{"compound": "the gas-phase dissociative electron attachment e⁻ + TiMe4 → TiMe3⁻ + CH3", "method": "r2SCAN-D4//ωB97X-D3(BJ)", "remark": "not checked against measurements; a ground state's spin is unsure", "thermochemical onset at 0 K [eV]": 2.30}
{"compound": "α-cristobalite SiO2(101) with 4.9 single silanols per nm²", "system": "C atom (in C6H20HfN3O3Sn; bonded to 3 H and N; C-N 1.45 Å; one of 4 alike) of the adsorbed product of the step Sn-O-H* + Hf(NMe2)4 → Sn-O-Hf(NMe2)3* + HNMe2 (earlier: SnCl4 binds at O-H and loses Cl as HCl, then H2O replaces the grafted group's Cl with OH, releasing HCl (three times)), coverage 0.61 per nm²", "method": "r2SCAN ΔSCF on r2SCAN+rVV10 geometries", "remark": "not checked against measurements; the product may have lower forms", "core-level shift (CLS) of C 1s referenced to the C atom with 3 H and one N as nearest neighbors in an isolated Hf(NMe2)4 molecule [eV]": 0.10, "ΔBE_initial(C 1s) relative to C bound to 3 H and N in gas-phase TDMAHf [eV]": 0.64, "C 1s final-state shift referenced to C bonded to 3 H and N in gaseous TDMAHf [eV]": -0.54}
{"compound": "otherwise clean Si(001)-2×1, with its top layer of Ge", "system": "reaction SiH2CH3* → SiH2* + CH3* (decomposition of an adsorbed fragment; the group's CH3 moves to a surface Ge atom that is two bonds from its site, and its Si atom bonds to a surface Ge atom that is two bonds from its site) at the two atoms of one dimer (Ge-SiH2CH3 and Ge-H), 2.36 nm² cell", "method": "r2SCAN+rVV10", "remark": "not checked against measurements; a state with two lone dangling bonds may have a lower, spin-polarized form", "energy change of the reaction [eV]": 0.12}
{"compound": "α-Al2O3", "space_group": "R-3c", "system": "interstitial Fe, charge +1, spin 3/2, about Ci symmetry, nucleus: Al with 6 O at 1.84 to 1.98 Å, 3.68 Å from the atom with the most spin, mean of 2 alike", "method": "DD-PBE0 on HSE06 geometries", "²⁷Al quadrupolar coupling constant [MHz]": -2.47, "spin-up minus spin-down electron count in the atom's Voronoi cell [electrons]": 0.002}
{"compound": "the reaction Si3H8* → SiH3SiHSiH3* + H* on Ni/Si-terminated NiSi(111) precovered with 2.6 Si per nm²", "system": "1.16 nm² cell", "method": "r2SCAN+rVV10//rev-vdW-DF2", "remark": "not checked against measurements", "reaction energy with each species adsorbed separately [eV]": -1.01}
{"compound": "reaction Ni(iPr-dad)2(g) + AlI3(g) → NiAl(s) + 6 C2H2(g) + 4 HCN(g) + 13/2 H2(g) + 3 HI(g)", "system": "iPr-dad: 1,4-diisopropyl-1,4-diazabutadiene", "method": "optB88-vdW//rev-vdW-DF2", "remark": "this method missed its lab check, putting depositions too far uphill", "ΔE_rxn (electronic) [eV]": 25.20, "reaction Gibbs energy at 200 °C with all gaseous species at partial pressures of 1 bar [eV]": 9.99, "reaction Gibbs energy at 300 °C with all gaseous species at partial pressures of 1 bar [eV]": 7.38, "reaction Gibbs energy at 400 °C with all gaseous species at partial pressures of 1 bar [eV]": 4.75}
{"compound": "silicon (100)-(2×1) whose dimers each hold one OH and one hydrogen, with all OH on the same side of the row", "system": "etch step (*Si)2(*SiH)Si(OH) + HF(g) + HF(g) → (*Si)(*SiH)SiF(OH) + *SiH + HF(g) (HF breaking the Si-Si back bond, with a second HF as the proton's relay), cell area 1.18 nm²", "method": "ωB97M-V//r2SCAN+rVV10", "remark": "r2SCAN+rVV10 missed its lab check on barriers", "E_a from the adsorbed state [eV]": 1.79, "transition-state energy vs. reactants at infinite separation [eV]": 0.47, "E_TS − E_products(ads) [eV]": 1.76}
{"compound": "an isolated pair of neutral N and Co atoms", "system": "lowest electronic state found, classical scattering by the repulsive part of the potential, by centre-of-mass energy", "method": "scalar-relativistic MP2", "remark": "not checked against measurements; less sure, as one determinant describes the pair poorly; far from CCSD(T), as second order isn't enough", "transport cross section at 1000 eV [Å²]": 0.550, "transport cross section at 3000 eV [Å²]": 0.231}
{"compound": "CHCHCCHCHC/Co(0001)", "method": "rev-vdW-DF2", "nearest-neighbour C_ads–Co_surf distance [Å]": 1.81, "d_max(C-C) within the adsorbate [Å]": 1.45}
{"compound": "wurtzite Al0.67Sc0.33N with Mg on 4.17% of the cation sites and Ti on 4.17% of the cation sites", "system": "stress-free, one quasi-random Al28Sc16Ti2Mg2N48 cell, single domain", "method": "DFT-LDA", "remark": "not checked against measurements", "elastic modulus C11 [GPa]": 299, "elastic modulus C12 [GPa]": 160, "elastic modulus C13 [GPa]": 143, "elastic modulus C33 [GPa]": 160, "elastic modulus C44 [GPa]": 102}
{"compound": "Mo6 cluster adsorbed on clean RuAl(110)", "system": "lowest-energy structure found, unreacted with the surface", "method": "RPBE", "remark": "the same calculation in r2SCAN+rVV10 missed its lab check", "cluster binding energy per atom vs. separated adatoms on the surface (positive = bound) [eV]": 0.44, "energy required to detach a single atom from the cluster onto the bare surface as an isolated adatom [eV]": 0.44, "formation energy per atom with respect to bulk metal [eV]": 0.97, "per-atom atomisation energy of the adsorbed cluster into gas-phase atoms, leaving the clean slab [eV]": 4.68, "energy to split into supported clusters of 4 and 2 atoms [eV]": 1.06, "energy to split into supported clusters of 3 and 3 atoms [eV]": 0.95}
{"compound": "L12 HfIr3", "method": "r2SCAN + Boltzmann transport with electron-phonon scattering", "remark": "this method missed its lab check", "electron-phonon resistivity ρ_e-ph at T = 295 K [μΩ cm]": 10.6, "λ_mfp at 295 K, from ρλ/ρ_e-ph [nm]": 7.99}